First-principles data

According to r2SCAN+U, Ni$_2$(PO$_4$)F in C2/m has a maximum on-site magnetic moment of 1.73 μB, a net magnetization of 0.00 T and a FM stabilisation energy against the most favourable competing order of -7 meV per magnetic atom.